Simulation summary

compound; space group; case; method; result
tetragonal Al5MoRh4; P4/mmm, no. 123; same cell size and shape as Ti5MoRh4; DFT (PBEsol); "elastic constant C44 87.88 GPa; largest spin moment on one atom 0.558 μB"
hexagonal Ir3Re; P63/mmc, no. 194; -; SevenNet-0 (machine-learned potential); "elastic constant C44 58.16 GPa; Poisson's ratio (Hill average) 0.423; longitudinal speed of sound in a polycrystal 4.245 km/s; transverse speed of sound in a polycrystal 1.552 km/s; elastic Debye temperature 214.6 K"
tetragonal MgNiSc2; P4/mmm, no. 123; -; MACE-MPA-0 (machine-learned potential); "elastic constant C44 42.07 GPa; Poisson's ratio (Hill average) 0.286; longitudinal speed of sound in a polycrystal 5.239 km/s; transverse speed of sound in a polycrystal 2.867 km/s; elastic Debye temperature 351.9 K"
rhombohedral F6HgNi; R-3, no. 148; -; SevenNet-l3i5+D3(BJ) (machine-learned potential); "elastic constant C44 21.17 GPa; Poisson's ratio (Hill average) 0.308; longitudinal speed of sound in a polycrystal 2.986 km/s; transverse speed of sound in a polycrystal 1.573 km/s; elastic Debye temperature 222.6 K"